Simulation summary

MgSrBaSbAs (Cmc2₁, #36); r2SCAN+rVV10; density of states effective mass for electrons 0.64 m₀; effective conduction band density of states (300 K) 1.3e+19 per cm³; splitting between the lowest and second-lowest conduction bands 0.43 eV; effective mass of holes 0.59 m₀; hole DOS effective mass 0.85 m₀; effective density of states in the valence band at 300 K 2e+19 per cm³
Al₄AuGdGe₂ (R3̄m, #166); r2SCAN meta-GGA; net magnetic moment μ 0.89 μ_B/atom
ZnPt₄Rh₅ (Pmmm, #47); r2SCAN meta-GGA; CIE L* 90; a* coordinate in CIELAB color space 0.00; b* (CIELAB color) 3; C* 3
AlZn₃Ni₄ (P4/mmm, #123); r2SCAN meta-GGA; calculated VBM–CBM gap 0.00 eV
Ca2Pt2Bi (C2/c); r2SCAN meta-GGA; real part of the dielectric function at 633 nm 4.9; ε″(633 nm) 16
SrCu2GaAl (P4/nmm); r2SCAN meta-GGA; calculated VBM–CBM gap 0.00 eV
ZrCeF₇ (P2₁, #4); r2SCAN+U; closest Zr–F contact distance 2.01 Å; closest Ce–F contact distance 2.28 Å
Co3IrSb12 (R-3); r2SCAN with spin–orbit coupling; valence-band spin splitting 0.00 meV; valence-band spin-splitting coefficient α 0.00 eV Å; SOC-induced conduction-band spin splitting 0.00 meV; SOC-induced spin-splitting parameter α (conduction band) 0.00 eV Å